HSE06 on r2SCAN+rVV10 geometries run on polar orthorhombic Hf0.5Zr0.5O2 (space group 29) with cation-site Sr at 6.25% and compensating O vacancies on 3.12% of the O sublattice, biaxially strained (-2%) (001) film, single Hf15Zr15Sr2O62 SQS, coherent polarization reversal, O-crossing path through Pbcm (cation planes traversed) finished: calculated band gap (at the transition state) = 4.9 eV
rev-vdW-DF2 run on bilayer of α-In2Se3-type Al2Se3 (fourfold side down) in AbBcA BaAcB stacking, atomic planes listed from the bottom, A/B/C for anions and a/b/c for cations (remark: not checked against measurements; rough, as the gap is nearly or fully closed) finished: calculated band gap = 0.1 eV
HSE06 on r2SCAN+rVV10 geometries run on Ge-doped polar orthorhombic Hf0.75Zr0.25O2 (Pca2₁) with Ge on 6.25% of cation sites, fully relaxed, one Hf23Zr7Ge2O64 SQS, uniform switching through the tetragonal P4_2/nmc structure finished: calculated band gap (at the transition state) = 5.8 eV
r²SCAN run on B3-type AlN with cation-site occupancies of 16.7% Ca and 16.7% Sn, cell and ions relaxed to zero stress, single Al32Ca8Sn8N48 SQS cell (remark: the same calculation in HSE06 missed its lab check) finished: calculated band gap (counting any defect levels) = 1.6 eV
HSE06 on r2SCAN+rVV10 geometries run on polar orthorhombic HfO2 (space group 29) with cation-site Ca at 6.25% and compensating O vacancies on 3.12% of the O sublattice, uniform switching through the tetragonal structure, (001) film, ε_biax = 0%, one quasirandom Hf30Ca2O62 cell (remark: the tetragonal structure is distorted) finished: calculated band gap (at the transition state) = 5.5 eV
HSE06 on r2SCAN+rVV10 geometries run on polar orthorhombic ZrO2 (space group 29) with cation-site Lu at 6.25% and compensating O vacancies on 1.56% of the O sublattice, (001) epitaxial film, 0% biaxial strain, alloy modeled by one Zr30Lu2O63 SQS, polarization reversal of 32 formula units along the lowest path found without constraints finished: calculated band gap (at the transition state) = 5.3 eV
HSE06 on r2SCAN+rVV10 geometries run on Sn-doped polar orthorhombic HfO2 (Pca2₁) with Sn on 6.25% of cation sites, biaxially strained (+2%) (001) film, single Hf30Sn2O64 SQS, coherent polarization reversal, O-crossing path through Pbcm (cation planes traversed) finished: calculated band gap (at the transition state) = 5.1 eV
HSE06 on r2SCAN+rVV10 geometries run on (Mg, Sn)-codoped w-AlN with Mg on 16.7% and Sn on 16.7% of cation sites, zero stress, one Al32Mg8Sn8N48 SQS supercell, coherent switching path through the planar layered-hexagonal structure finished: calculated band gap (at the transition state) = 2.5 eV
PBEsol run on BaTiO3 (perovskite, 8 f.u.) with Nd-for-Ba substitution (×2) and Ba vacancy (×1), most stable configuration found, cell and ions fully relaxed, P4mm symmetry (remark: not checked against measurements; 4f levels left out) finished: calculated band gap = 2.0 eV
HSE06 on r2SCAN+rVV10 geometries run on Lu-doped, O-deficient tetragonal HfO2 (P42/nmc) with Lu on 6.25% of cation sites and compensating vacancies on 1.56% of O sites, Hf30Lu2O63 SQS supercell, one configuration, matched to the polar phase's (001) plane at -2% biaxial strain, own lowest-energy orientation (remark: not checked against measurements) finished: calculated band gap (counting any defect levels) = 5.9 eV
HSE06 on r2SCAN+rVV10 geometries run on B3-type GaN with cation-site occupancies of 16.7% Be and 16.7% Ge, cell and ions relaxed to zero stress, single Ga32Be8Ge8N48 SQS cell (remark: this method missed its lab check) finished: calculated band gap (counting any defect levels) = 3.3 eV
HSE06 on r2SCAN+rVV10 geometries run on rock salt ZnS with Ca on 33.3% of the cation sites, stress-free, one quasi-random Zn32Ca16S48 cell (remark: this method missed its lab check) finished: calculated band gap (counting any defect levels) = 2.8 eV